Formula  Symmetry  Case  Theory  Result
trirutile NiTa2O6  -  Bi substituting for Ta, 1-in-8 replacement  DFT (r2SCAN)  lattice constant a 4.740 Å; lattice constant c 9.162 Å; mean distance from the doped site to its 6 nearest neighbours 2.093 Å; change in volume per atom 1.367 %
RuPdGeSi  No. 31  -  DFT-PBEsol  bulk modulus 192 GPa
Na2AgCl3  No. 12  -  N12  volume 21.6 Å³/atom
SrSb2 (0 1 0) surface  No. 11  8.7 Å thick layer  hybrid DFT (HSE06)  calculated band gap 0.00 eV
Ge10Si5C  No. 6  -  DFT (r2SCAN)  density of states within about 0.4 eV of the Fermi level 0.071 states/eV per atom
CuCoAl  P-62m  -  DFT (r2SCAN)  calculated band gap 0.00 eV
La3GeS2  P-3m1  Bi substituting for Ge, 1 in 4  DFT-PBEsol  density of states within about 0.4 eV of the Fermi level 0.536 states/eV per atom
SrAu2SnSeS3  No. 1  -  r²SCANh  calculated band gap 1.55 eV